{"formula": "splitting of chemisorbed CH₃OH into adsorbed CH₂OH and a hydrogen adatom on Si-terminated MoSi₂(112) with the tetragonal structure", "xc": "rev-vdW-DF2", "stretched C-H bond length in the TS geometry (bond breaking) [Å]": 1.50, "magnitude of the imaginary frequency at the transition state in the rigid-slab approximation [cm-1]": 1217, "Q_ads^TS (Bader, net) [e]": -0.39, "change in forward activation energy on including zero-point energy [eV]": -0.19}
{"formula": "pseudomorphic Pd on Pt(111)", "xc": "rev-vdW-DF2", "remark": "the same calculation in r2SCAN+rVV10 missed its lab check on wetting", "ΔEf (ML 1) per atom vs. unstrained bulk metal, negative for wetting [eV]": -0.08, "energy cost per atom of growing monolayer 2 from strain-free bulk metal [eV]": -0.03, "energy cost per atom of growing monolayer 3 from strain-free bulk metal [eV]": 0.02, "Δγ for the first monolayer, bulk-metal reference [J/m²]": -0.19, "per-atom atomization energy of the first adsorbed monolayer, to free atoms and the bare substrate [eV]": 4.10, "energy per film atom to move the first monolayer from on top of the substrate to just below its top layer [eV]": -0.05}
{"formula": "an isolated pair of neutral Li and Ca atoms", "case": "lowest electronic state found, head-on collision, by centre-of-mass energy", "xc": "scalar-relativistic r²SCAN", "remark": "not checked against measurements", "minimum approach distance at an energy of 1 eV [Å]": 2.140, "minimum approach distance at an energy of 3 eV [Å]": 1.694, "minimum approach distance at an energy of 10 eV [Å]": 1.251, "minimum approach distance at an energy of 30 eV [Å]": 0.957, "minimum approach distance at an energy of 100 eV [Å]": 0.641, "minimum approach distance at an energy of 300 eV [Å]": 0.4191}
{"formula": "interstitial H in amorphous Ga-Zn oxide (Ga:Zn = 2:1)", "case": "mean over sites", "xc": "HSE06 (relaxed in HSE06) + transition-state theory with r²SCAN prefactors", "remark": "a learned potential made the glass; not checked against measurements; in r2SCAN it would probably ionise first at some sites", "log10(k/s⁻¹) of the lowest-barrier metal-to-metal H hop at 100 °C, q = -1": 1.7, "log10(k/s⁻¹) of the lowest-barrier metal-to-metal H hop at 250 °C, q = -1": 4.9, "log10(k/s⁻¹) of the lowest-barrier metal-to-metal H hop at 400 °C, q = -1": 6.7}
{"formula": "a free-standing (001) film of 6 cation layers cut from monoclinic (P21/c) HfO2", "case": "2×1 cell, bare, doped with 1 Al for Hf and 1 interstitial H per 53 Å² cell, dopants in the second cation layer", "xc": "PBEsol on r²SCAN+rVV10 geometries", "remark": "not checked against measurements", "solution energy (corundum and H₂O consumed, monoclinic HfO₂ formed) [eV per Al]": 0.494, "change in the vacuum level difference across the slab relative to the undoped slab (surface closer to the dopants minus surface farther away) [eV]": -0.25}
{"formula": "amorphous SiO₂ surface bearing 4.1 OH groups per nm²", "case": "reaction O-H* + RuO4 → O-RuO3(OH)* at a full inhibitor layer of butyl(dimethylamino)dimethylsilane (bound by SiMe2(nBu)(NMe2) + H* → SiC6H15* + C2H7N; 2.1 per nm²), 1.45 nm² periodic slab model", "xc": "rev-vdW-DF2//r²SCAN+rVV10", "remark": "not checked against measurements; one patch of a glass that a learned potential made; the slab has a lower form", "energy of the transition state with respect to the separated reactants [eV]": 1.04, "Ea from the adsorbed state [eV]": 1.54, "transition-state energy difference between the inhibited and uninhibited surfaces (inhibited − uninhibited, each at its best site) [eV]": 0.33, "ΔE, separated reactants → adsorbed products [eV]": 0.88}
{"formula": "perovskite CaTiO3", "case": "(001) film at -3% biaxial strain, space group Pm, pseudocubic axes a ≤ b, single domain at 0 K and fixed strain", "xc": "DFT-PBEsol", "remark": "the same calculation in r2SCAN+rVV10 missed its lab check; the cell is polar, so this may be a frozen ferroelectric's response; r2SCAN+rVV10 overestimates undoped CaTiO3's permittivity", "out-of-plane dielectric constant between fields of ±1 MV/cm": 37.8, "induced polarization along the film normal at E = 1 MV/cm (stiffer bias polarity) [μC/cm²]": 3.02, "volumetric energy storage density (ESD) at 1 MV/cm across the film thickness in the stiffer bias polarity [J/cm³]": 1.47}
{"formula": "clean (0001) surface of Ru", "case": "reaction Ti(NMe2)3* → Ti(NMe2)2* + NMe2* (further dissociation; following Ti(NMe2)4 → Ti(NMe2)3* + NMe2*; the grafted Ti is bonded to three Ru of the surface), 1.01 nm² simulation cell", "xc": "transition-state theory on rev-vdW-DF2//r²SCAN+rVV10", "remark": "not checked against measurements", "decadic logarithm of the kinetic constant for passing over the barrier, k in s⁻¹, at 100 °C": 4.3, "decadic logarithm of the kinetic constant for passing over the barrier, k in s⁻¹, at 200 °C": 6.1, "decadic logarithm of the kinetic constant for passing over the barrier, k in s⁻¹, at 300 °C": 7.3, "decadic logarithm of the kinetic constant for passing over the barrier, k in s⁻¹, at 400 °C": 8.2}
{"formula": "Ir", "sg": "Fm-3m", "case": "unsupported (111) film with a thickness of 1.78 nm, made, 8 layers of atoms, upper face decorated with ordered hydrogen adatoms (7.8 nm⁻²), J ∥ [1-21], T = 300 K", "xc": "RPBE on rescaled r²SCAN geometries", "remark": "not checked against measurements", "Sharvin conductance per unit width with EF shifted by -0.2 eV [G₀/nm]": 35.1, "Sharvin conductance per unit width with EF shifted by -0.1 eV [G₀/nm]": 34.4, "Sharvin conductance per unit width with EF shifted by +0.1 eV [G₀/nm]": 32.9, "Sharvin conductance per unit width with EF shifted by +0.2 eV [G₀/nm]": 34.5}
{"formula": "NH₂/NH-terminated β-Si₃N₄(0001) (6.0 NH₂ nm⁻², 6.0 NH nm⁻²)", "case": "band of the twist of NH2 bonded to two Si (mixed with the Mo-N stretch of N bonded to Mo and Si; the higher in wavenumber of 2 such; one mode per cell) at the reacting site after the step N-H* + MoF6 → N-MoF5* + HF, slab model with a cell area of 1.5 nm²", "xc": "DFT-PBEsol", "remark": "such values missed their lab check in r2SCAN+rVV10; the product may have lower forms", "harmonic vibrational frequency [cm-1]": 1128}
{"formula": "an O vacancy with 2 N in place of 2 O beside it near the interface of amorphous HfO2 on amorphous InGaZn4O7", "case": "0.6 Å into the amorphous InGaZn4O7 from interface 1", "xc": "DFT-r2SCAN", "remark": "one site in one model; a metastable level in HSE06; the glass itself may hold the carrier; includes a wider rearrangement of the stack; the same calculation in HSE06 missed its lab check", "Fermi level above the amorphous InGaZn₄O₇ VBM at which charge states +1 and 0 have equal formation energy [eV]": 0.73}
{"formula": "amorphous InGaZnO4 of low density (5.53 g/cm³)", "case": "Zn atom (bonded to 4 O; 3.09 Å from the defect) at interstitial H (charge -1; as H on metal; nearest metals Zn at 1.6 Å, Zn at 1.7 Å, Zn at 2.9 Å, Zn at 3.1 Å and In at 3.3 Å)", "xc": "DFT-r2SCAN", "remark": "not checked against measurements; a learned potential made the glass; usually not the lowest form at this charge; without the cell's charged background, about 0.2 eV higher per unit of positive charge; with the core hole its sign may differ", "initial-state zinc 1s core-electron binding energy minus its mean value in the film without defects [eV]": 0.43, "change in the atom's initial-state Zn 1s binding energy on introducing the defect [eV]": -0.07}
{"formula": "the reaction Rh(CH3)F5* → RhF5* + CH3* on Rh(111)", "xc": "harmonic transition-state theory on RPBE//rev-vdW-DF2", "remark": "a much lower path may exist", "log10 of the rate constant of the forward reaction in s⁻¹ at 200 °C": -5.8, "log10 of the rate constant of the forward reaction in s⁻¹ at 300 °C": -2.7, "log10 of the rate constant of the forward reaction in s⁻¹ at 400 °C": -0.6, "log10(k_rev/s⁻¹) at 300 °C, per site at unit coverages": -0.8}
{"formula": "two-atom system of uncharged B and O in free space", "case": "lowest-energy state found, separate α and β spatial orbitals", "xc": "scalar-relativistic r²SCAN", "expectation value of S² at a separation of 0.05 Å": 0.77, "expectation value of S² at a separation of 0.07 Å": 0.77, "expectation value of S² at a separation of 0.1 Å": 0.75, "expectation value of S² at a separation of 0.125 Å": 0.75, "expectation value of S² at a separation of 0.15 Å": 0.75, "expectation value of S² at a separation of 0.2 Å": 0.75}
{"formula": "fluorinated monoclinic HfO₂(-111) surface with 18.3 F atoms per nm²", "case": "one impact of a neutral 5 eV H atom, incident along the normal, aimed at a point 0.1 Å from the highest Hf atom, on a line that passes 0.54 Å from F 1.8 Å above the top and 0.10 Å from Hf at the top, slab at 0 K", "xc": "r²SCAN molecular dynamics", "remark": "the total energy wasn't well conserved; one trajectory, not a mean", "peak recoil kinetic energy of any single O atom in the slab [eV]": 0.05, "peak recoil kinetic energy of any single Hf atom in the slab [eV]": 0.04, "peak recoil kinetic energy of any single F atom in the slab [eV]": 0.46}
{"formula": "amorphous indium zinc oxide with an atomic In:Zn ratio of 1:3", "case": "O atom (bonded to 2 In and 1 Zn; to 2 In and 2 Zn without the defect; 2.22 Å from the defect) at an O vacancy (charge +2; the missing O was bonded to 3 In and 1 Zn; nearest metals In at 2.0 Å, In at 2.2 Å, In at 2.6 Å, Zn at 2.8 Å and Zn at 2.9 Å)", "xc": "LAK on r²SCAN geometries", "remark": "such values missed their lab check; a learned potential made the glass; includes a lasting rearrangement of the glass", "¹⁷O quadrupolar coupling constant C_Q [MHz]": 2.34}